Computed values

Formula; Symmetry; Method; Mean density of states in a window of roughly ±0.2 eV centred on EF [states/eV per atom]
Ti2IrCu5; C222; HISS+SOC; 0.208